Calculated properties

formula; case; theory; remark; result
V_O in a-In-Ga-Zn-O (In:Ga:Zn = 5:1:3); sample #1, 168 atoms; HSE06 + transition-state theory with r²SCAN prefactors; "a learned potential made the glass; not checked against measurements; a lower path may be missing"; "lg(D / cm² s⁻¹) at 100 °C for q = +2 -19.2; lg(D / cm² s⁻¹) at 200 °C for q = +2 -15.8; lg(D / cm² s⁻¹) at 300 °C for q = +2 -13.5; lg(D / cm² s⁻¹) at 400 °C for q = +2 -12.0"
the gas-phase dissociative ionization e⁻ + HfCl3(OMe) → HfCl2(OMe)⁺ + Cl + 2 e⁻; -; r²SCAN-D4//ωB97X-D3(BJ); not checked against measurements; thermodynamic threshold energy at 0 K 12.42 eV